HSE06 gives rhombohedral Ba4ZrTa2RuO12 (R-3m, rhombohedral) a calculated E_gap of 2.4 eV.
HSE06 predicts that Hf4AuSnN2 (P-6m2) has a near-Fermi-level density of states (DOS, window half-width ≈ 0.4 eV) of 0.282 states/eV per atom.
LDA gives the (11-20) surface of YZnAsO (R-3m) (7.8 Å film) an electron affinity χ of 3.1 eV.
HISS gives tetragonal BaMgAg2In(100) surface (I-4m2, tetragonal) (9.0 Å thick film) a workfunction of 3.2 eV.
r²SCAN gives orthorhombic SrSnO3(110) surface (Cmcm, orthorhombic) (9.2 Å thick film) an electron affinity χ of 2.9 eV.
r²SCAN predicts that a neutral C interstitial defect (C_i) in hexagonal VB2 (supercell of 24 atoms, under boron-rich conditions) has a formation energy E_f of 6.1 eV.
PBEsol gives a Li-on-Co substitution (Li_Co) in cubic MnCo2Sn (Fm-3m, cubic) (dopant: Li, 25%) an a-axis lattice constant of 5.932 angstrom, a doped-site bond distance d_avg, averaged over the 8 nearest neighbours of 2.578 angstrom and an atomic volume change ΔΩ/Ω0 of 1.602 %.
PBEsol predicts that the (11-20) surface of HgAsP (R3m) (8.7 Å film) has an electron affinity χ of 4.5 eV.